Computed values

* low-cristobalite SiO₂(101) (single-silanol coverage: 4.9 nm⁻²), band of the bend of OH bonded to Si (the 3rd highest in wavenumber of 3 such; 2 modes per cell) at the reacting site after the step Hf-O-H* + ZrCl4 → Hf-O-ZrCl3* + HCl (earlier: HfCl4 binds at O-H and loses Cl as HCl, then H2O replaces the grafted group's Cl with OH, releasing HCl (three times)), simulation cell of 1.6 nm²: rev-vdW-DF2 (remark: such values missed their lab check in r2SCAN+rVV10; the product may have lower forms; less sure, as it couples to atoms that were held) intensity-weighted mean harmonic frequency 859 cm⁻¹
* (0001)-oriented α-Al₂O₃ with a hydroxylated surface (15.3 bridging OH sites/nm²), band of the antisymmetric Mo-F stretch of F bonded to Mo (mixed with the skeletal bend at Al bonded to six O; one mode per cell) at the reacting site after the step O-H* + O-MoF5* → (O)2MoF4* + HF (earlier: MoF6 binds at O-H and loses F as HF), simulation cell of 1.4 nm²: GGA-PBEsol (remark: such values missed their lab check in r2SCAN+rVV10; the product may have lower forms; less sure, as it couples to atoms that were held) vibrational frequency in the harmonic approximation 439 cm⁻¹
* gaseous SnO(OH)⁻, singlet, anion of: hydroxooxotin: ωB97X-D3(BJ) harmonic vibrational frequency of mode 1 of 6 (ascending order) 199 cm⁻¹, harmonic vibrational frequency of mode 2 of 6 (ascending order) 478 cm⁻¹, harmonic vibrational frequency of mode 3 of 6 (ascending order) 491 cm⁻¹, harmonic vibrational frequency of mode 4 of 6 (ascending order) 776 cm⁻¹, harmonic vibrational frequency of mode 5 of 6 (ascending order) 801 cm⁻¹, harmonic vibrational frequency of mode 6 of 6 (ascending order) 3826 cm⁻¹
* clean Si(001)-2×1, band of the bend of SiH bonded to two Cl and Ge (the lower in wavenumber of 2 such; one mode per cell) at the reacting site after the step SiH2Cl2(g) → SiHCl2* + H* (at neighbouring atoms of two dimers in one row (bare Ge and bare Ge)), 2.4 nm² cell: rev-vdW-DF2 (remark: the product may have lower forms) vibrational frequency in the harmonic approximation 697 cm⁻¹
* β-Si3N4(0001) with 6.0 NH2 and 6.0 NH per nm², band of the symmetric N-H stretch of weakly hydrogen-bonded NH2 bonded to Hf and Si (one mode per cell) at the reacting site after the step N-H* + Hf(OMe)4 → N-Hf(OMe)3* + MeOH, 1.5 nm² cell: r2SCAN+rVV10 (remark: such values missed their lab check in r2SCAN+rVV10; the product may have lower forms) vibrational frequency in the harmonic approximation 3482 cm⁻¹, harmonic frequency with H replaced by D 2518 cm⁻¹
* wurtzite aluminium nitride [P6₃mc, No. 186], interstitial H atom adjacent to a vacancy on the N sublattice, charge 0, Cs symmetry, local vibrational mode: the 2nd highest of 3, a bend or wag of H across its bonds to Al and Al: HSE06 at r2SCAN's lattice vibrational frequency in the harmonic approximation 1141 cm⁻¹
* (111)-oriented Ge with H surface termination, band of the scissor of AsH2 bonded to Ge (one mode per cell) at the reacting site after the step AsH3(g) + H* → AsH2* + H2(g) (at a surface Ge atom), simulation cell of 1.2 nm²: GGA-PBEsol (remark: the product may have lower forms) vibrational frequency in the harmonic approximation 927 cm⁻¹
* monoclinic hafnium dioxide [P2₁/c, No. 14], interstitial N atom, charge +3, C1 symmetry, local vibrational mode: the highest of 3, mainly a stretch of O-N: r²SCAN (remark: its lab check passed, but had no case like this) vibrational frequency in the harmonic approximation 1267 cm⁻¹, harmonic LVM frequency (defect nitrogen as ¹⁵N instead of ¹⁴N) 1242 cm⁻¹, ¹⁸O-labelled mode wavenumber in the harmonic approximation (label replacing one ¹⁶O at 1.26 Å from the N of the defect) 1241 cm⁻¹